DFT results

Langmuir–Hinshelwood reaction O* + H2O* → 2 OH* on Mo(110) / optB88-vdW//rev-vdW-DF2 (remark: not checked against measurements) / reaction energy with each species adsorbed separately: -0.34 eV
reaction RuO(Cp)* → RuO* + (Cp)* on Ru(10-11) / RPBE//rev-vdW-DF2 (remark: this method puts whole depositions too far uphill) / reaction energy with each species adsorbed separately: 0.15 eV
clean W(110) surface, reaction Mo(CO)6 → Mo(CO)5* + CO* at a full inhibitor layer of benzenethiol (bound by PhSH → C6H5* + S* + ½ H2; 2.0 per nm²), less one molecule per cell,, 1.48 nm² cell / rev-vdW-DF2//r²SCAN+rVV10 (remark: not checked against measurements; other bonds change too) / adsorbed-product state energy with respect to the isolated reactants: -4.24 eV
α-cristobalite SiO2(101) at a hydroxyl coverage of 4.9 nm⁻² (one OH per silanol Si), reaction O-Zr(C5H5)(NMe2)2* + H → O-Zr(C5H5)(NMe2)(NMeCH2)* + H2 (hydrogen abstraction by a radical; following O-H* + ZrCp(NMe2)3 → O-Zr(C5H5)(NMe2)2* + HNMe2; the grafted Zr is bonded to one O of the surface), 1.63 nm² cell / rev-vdW-DF2//r²SCAN+rVV10 (remark: not checked against measurements) / final-state energy with the by-product desorbed, referenced to the isolated reactants: -0.85 eV / pre-desorption reaction energy E_rxn (vs. separated reactants): -0.90 eV / gaseous product desorption energy: 0.05 eV
slab of Si(111) whose top-layer atoms are each capped with one H, etch step (*Si)Si(OH)3 + H2O(g) → *SiH + Si(OH)4(g) (H2O breaking the last Si-Si back bond; once the site has reacted with 2 H2O), 1.15 nm² cell / rev-vdW-DF2//r²SCAN+rVV10 (remark: not checked against measurements; may include the relief of strain in an etched pit) / ΣE(isolated products) − ΣE(isolated reactants): -1.20 eV / energy change on forming the adsorbed products from the separated reactants: -1.64 eV / desorption energy of the gas-phase product: 0.44 eV